Simulation summary

With DFT-LDA, we obtain for MnMoN2 in P63/mmc a net spin moment of 0.53 μB per atom.
With DFT-LDA, we obtain for TiSeTe in P3̄m1 (+1% biaxial strain in the (0001) plane) an electronic density of states near the Fermi level (within about 0.2 eV) of 0.534 states/eV per atom, a strain energy E_s of 0.713 meV/atom and a mean in-plane stress σ_∥ (positive = tensile) of 0.800 GPa.